First-principles data

HSE predicts that Ti_Hf-Zr_Hf in monoclinic HfO2 (charge -2, spin 1, about C1 symmetry, nucleus: O with 3 Hf at 2.10 to 2.19 Å and 1 Ti at 2.25 Å, 2.25 Å from the atom with the most spin) has a principal component of A(¹⁷O) with the smallest absolute value of 0.18 MHz, a ¹⁷O A-tensor eigenvalue of intermediate magnitude of 2.28 MHz, a ¹⁷O HFC principal value A_ii (greatest in magnitude) of 3.38 MHz and a core correction A_1c to the ¹⁷O Fermi-contact hyperfine coupling of 0.45 MHz.
HSE gives C_O-Sc_Zr in monoclinic ZrO2 (charge +1, spin 1, on the O site with 3 Zr at a mean 2.09 Å, about C1 symmetry, nucleus: O with 4 Zr at 2.12 to 2.33 Å, 2.59 Å from the atom with the most spin) a principal component of A(¹⁷O) with the smallest absolute value of -8.44 MHz, a ¹⁷O A-tensor eigenvalue of intermediate magnitude of -8.59 MHz, a ¹⁷O HFC principal value A_ii (greatest in magnitude) of -16.8 MHz and a core correction A_1c to the ¹⁷O Fermi-contact hyperfine coupling of 1.84 MHz.
HSE predicts that La_Hf-P_Si in zircon-type HfSiO4 (charge -1, spin 1/2, about C1 symmetry, nucleus: O with 1 P at 1.61 Å and 2 Hf at 2.18 to 2.30 Å, 1.61 Å from the atom with the most spin) (remark: this charge is never the stable one) has a principal component of A(¹⁷O) with the smallest absolute value of -28.9 MHz, a ¹⁷O A-tensor eigenvalue of intermediate magnitude of -29.2 MHz, a ¹⁷O HFC principal value A_ii (greatest in magnitude) of -49.2 MHz and a core correction A_1c to the ¹⁷O Fermi-contact hyperfine coupling of 4.51 MHz.
HSE gives an Os_Ti center in tetragonal SrTiO3 (charge +2, spin 1, about C1 symmetry, nucleus: O with 1 Os at 1.93 Å, 1 Ti at 2.06 Å and 2 Sr at 2.74 to 2.77 Å, 1.93 Å from the atom with the most spin) (remark: some of the distortion may be the host's own) a principal component of A(¹⁷O) with the smallest absolute value of 8.72 MHz, a ¹⁷O A-tensor eigenvalue of intermediate magnitude of -10.8 MHz, a ¹⁷O HFC principal value A_ii (greatest in magnitude) of -12.1 MHz and a core correction A_1c to the ¹⁷O Fermi-contact hyperfine coupling of 9.93 MHz.
HSE predicts that La_Zr-v_O in ZrSiO4 (space group I4_1/amd) (charge 0, spin 1/2, about Cs symmetry, nucleus: O with 1 Si at 1.61 Å and 2 Zr at 2.15 to 2.31 Å, 1.61 Å from the atom with the most spin, mean of 2 alike) (remark: this charge is never the stable one) has a principal component of A(¹⁷O) with the smallest absolute value of -22.0 MHz, a ¹⁷O A-tensor eigenvalue of intermediate magnitude of -22.5 MHz, a ¹⁷O HFC principal value A_ii (greatest in magnitude) of -51.9 MHz and a core correction A_1c to the ¹⁷O Fermi-contact hyperfine coupling of 7.59 MHz.
HSE gives C on O's site next to interstitial Cu in alpha-Al2O3 (space group R-3c) (charge 0, spin 1/2, about C1 symmetry, nucleus: O with 4 Al at 1.88 to 2.12 Å and 1 Cu at 2.06 Å, 2.06 Å from the atom with the most spin) a principal component of A(¹⁷O) with the smallest absolute value of -26.9 MHz, a ¹⁷O A-tensor eigenvalue of intermediate magnitude of -27.2 MHz, a ¹⁷O HFC principal value A_ii (greatest in magnitude) of -51.3 MHz and a core correction A_1c to the ¹⁷O Fermi-contact hyperfine coupling of 6.00 MHz.
HSE gives Si_Ge-Y_Ge in α-quartz GeO2 (space group P3_121) (charge 0, spin 1/2, about C1 symmetry, nucleus: O with 1 Ge at 1.70 Å and 1 Y at 2.08 Å, 2.87 Å from the atom with the most spin) (remark: a lower, rearranged state exists) a principal component of A(¹⁷O) with the smallest absolute value of -1.93 MHz, a ¹⁷O A-tensor eigenvalue of intermediate magnitude of -2.07 MHz, a ¹⁷O HFC principal value A_ii (greatest in magnitude) of -25.4 MHz and a core correction A_1c to the ¹⁷O Fermi-contact hyperfine coupling of 6.44 MHz.
HSE gives Al on Zr's site next to La on Zr's site in HfZrO4 (space group Pc) (polar orthorhombic phase, Hf and Zr in alternate (001) planes, charge -1, spin 1/2, about C1 symmetry, nucleus: O with 1 O at 2.09 Å, 2 Hf at 2.14 to 2.21 Å and 1 Zr at 2.15 Å, with the most spin) (remark: this charge is never the stable one) a principal component of A(¹⁷O) with the smallest absolute value of -2.84 MHz, a ¹⁷O A-tensor eigenvalue of intermediate magnitude of -3.37 MHz, a ¹⁷O HFC principal value A_ii (greatest in magnitude) of -249 MHz and a core correction A_1c to the ¹⁷O Fermi-contact hyperfine coupling of 70.2 MHz.
HSE predicts that Ca on Y's site next to F on O's site in cubic Y2O3 (space group Ia-3) (charge -1, spin 1/2, on the Y site with 6 O at a mean 2.28 Å, about C1 symmetry, nucleus: O with 4 Y at 2.21 to 2.28 Å, 2.25 Å from the atom with the most spin) has a principal component of A(¹⁷O) with the smallest absolute value of -10.7 MHz, a ¹⁷O A-tensor eigenvalue of intermediate magnitude of -11.0 MHz, a ¹⁷O HFC principal value A_ii (greatest in magnitude) of -21.6 MHz and a core correction A_1c to the ¹⁷O Fermi-contact hyperfine coupling of 2.26 MHz.
HSE predicts that Ca_Ga-v_O in beta-Ga2O3 (charge +3, spin 1, on the Ga site with 4 O at a mean 1.84 Å and the O site with 3 Ga at a mean 1.91 Å, about C1 symmetry, nucleus: O with 2 Ga at 1.91 to 2.07 Å and 1 Ca at 2.37 Å, with the most spin, mean of 2 alike) has a principal component of A(¹⁷O) with the smallest absolute value of 33.8 MHz, a ¹⁷O A-tensor eigenvalue of intermediate magnitude of 34.7 MHz, a ¹⁷O HFC principal value A_ii (greatest in magnitude) of -155 MHz and a core correction A_1c to the ¹⁷O Fermi-contact hyperfine coupling of 54.0 MHz.
HSE gives N_O-H_i in periclase (MgO) (charge +1, spin 1/2, about Cs symmetry, nucleus: O with 6 Mg at 2.05 to 2.12 Å, 3.0 Å from the atom with the most spin, mean of 2 alike) a principal component of A(¹⁷O) with the smallest absolute value of 1.70 MHz, a ¹⁷O A-tensor eigenvalue of intermediate magnitude of 1.75 MHz, a ¹⁷O HFC principal value A_ii (greatest in magnitude) of -4.69 MHz and a core correction A_1c to the ¹⁷O Fermi-contact hyperfine coupling of 1.54 MHz.
HSE predicts that a Rh_In center in c-In2O3 (charge +2, spin 1, on the In site with 6 O at a mean 2.18 Å, about Ci symmetry, nucleus: O with 1 Rh at 1.87 Å and 3 In at 2.28 to 2.45 Å, 1.87 Å from the atom with the most spin, mean of 2 alike) has a principal component of A(¹⁷O) with the smallest absolute value of 14.1 MHz, a ¹⁷O A-tensor eigenvalue of intermediate magnitude of -20.8 MHz, a ¹⁷O HFC principal value A_ii (greatest in magnitude) of -30.5 MHz and a core correction A_1c to the ¹⁷O Fermi-contact hyperfine coupling of 21.7 MHz.
HSE predicts that Mg on Si's site next to interstitial Cu in α-quartz SiO2 (space group P3221) (charge +2, spin 3/2, about C1 symmetry, nucleus: O with 2 Si at 1.60 to 1.63 Å, 5.28 Å from the atom with the most spin) has a principal component of A(¹⁷O) with the smallest absolute value of 1.45 MHz, a ¹⁷O A-tensor eigenvalue of intermediate magnitude of 1.53 MHz, a ¹⁷O HFC principal value A_ii (greatest in magnitude) of -14.6 MHz and a core correction A_1c to the ¹⁷O Fermi-contact hyperfine coupling of 4.36 MHz.
HSE gives C_N-O_N in 2H-AlN (charge +1, spin 1/2, about C1 symmetry, nucleus: O with 4 Al at 1.93 to 1.96 Å, part of the defect, 3.13 Å from the atom with the most spin) a principal component of A(¹⁷O) with the smallest absolute value of 1.55 MHz, a ¹⁷O A-tensor eigenvalue of intermediate magnitude of 1.85 MHz, a ¹⁷O HFC principal value A_ii (greatest in magnitude) of 1.88 MHz and a core correction A_1c to the ¹⁷O Fermi-contact hyperfine coupling of -0.14 MHz.
HSE gives a Co_Ga center in InGaZnO4 (space group P2/m) (Ga and Zn ordered in rows, charge -1, spin 3/2, about Cs symmetry, nucleus: O with 1 Ga at 1.85 Å, 2 Zn at 1.96 Å and 1 Co at 2.26 Å, 2.26 Å from the atom with the most spin) a principal component of A(¹⁷O) with the smallest absolute value of -6.20 MHz, a ¹⁷O A-tensor eigenvalue of intermediate magnitude of -6.22 MHz, a ¹⁷O HFC principal value A_ii (greatest in magnitude) of -13.9 MHz and a core correction A_1c to the ¹⁷O Fermi-contact hyperfine coupling of 1.39 MHz.